Calculated properties

C2Cl4N3P (Cmcm), -2% uniaxial strain along [001] by r²SCAN+rVV10 → hole effective mass (harmonic mean over directions) 1.796 m_e, E(ε) − E(0) 0.959 meV atom⁻¹, uniaxial stress (tension positive) -0.879 GPa
ScInO$_{3}$ (#10), at the lattice parameters of GaInO$_{3}$ by DFT-PBEsol → mean nearest-neighbor separation 1.949 Å, Sc-site bond length averaged over the 4 nearest neighbours 1.967 Å
C$_{22}$H$_{24}$S$_{2}$ (#2), at a pressure of 3 GPa by HSE06+D3 → m$_{e}$* 3.89 m_e
Cu$_{2}$CdO$_{4}$ (#88), +1.5% (001) biaxial strain by DFT-r2SCAN → atomic volume 11.0 Å³/atom
PdNi$_{2}$In (#119) by DFT (LDA) → N(E) within ~0.2 eV of E$_{F}$ 1.233 states/eV per atom, mean Fermi speed 2.175 10⁵ m/s
PbLaAlS$_{4}$ (#11) by DFT-PBEsol → atomic volume 23.4 Å³/atom
Ba2Ti2SnO8 (C2/m) by DFT-r2SCAN (remark: doubtful) → m$_{e}$* 2.63 m_e
HfSiGe$_{2}$O$_{8}$ (#12), ordering with C2/m symmetry, 67% of pairs unlike by DFT-HSE06 → theoretical bandgap 4.46 eV
Y$_{2}$ZrO$_{3}$ (#164) by MACE-MPA-0 (machine-learned potential) → elastic constant C$_{44}$ 39.42 GPa, Hill-averaged Poisson ratio 0.387, longitudinal wave speed c$_{L}$ in a polycrystal 5.634 km/s, aggregate shear-wave velocity V$_{S}$ 2.423 km/s, elastic-constant Debye temperature T$_{D}$ 339.5 K
KBaHgSb (#215) by DFT (LDA) → atomic volume 32.2 Å³/atom
LaAuO$_{3}$ (#221) by DFT-r2SCAN → theoretical bandgap 0.00 eV
BaPdAuGa (#160) by SevenNet-0 (machine-learned potential) → Hill shear modulus 17.89 GPa, Hill-averaged Young's modulus 48.56 GPa, elastic constant C$_{11}$ 89.96 GPa, elastic constant C$_{12}$ 54.56 GPa, elastic constant C$_{13}$ 38.11 GPa, elastic constant C$_{33}$ 75.80 GPa
MnRhCoGe (#216), +1% [111] uniaxial strain by PET-OMat-S (machine-learned potential) → E(ε) − E(0) 0.896 meV atom⁻¹, uniaxial stress (tension positive) 2.210 GPa
La$_{2}$Co$_{2}$NiPt (#44) by DFT-r2SCAN → N(E) within ~0.4 eV of E$_{F}$ 0.739 states/eV per atom, degree of spin polarisation around E$_{F}$ -26.49 %, largest on-site spin moment 1.643 μ_B, energy measured from that of the Pmma ordering with an unlike-pair fraction of 0% -51.96 meV atom⁻¹
Ti4Mg3 (I4/mmm) by MACE-MPA-0 (machine-learned potential) → bulk modulus 69 GPa
Pb$_{2}$Hg$_{2}$SeTe$_{3}$ (#8) by WC (remark: doubtful: the gap is so narrow that the bands may be crossed or inverted) → theoretical smallest direct gap 0.176 eV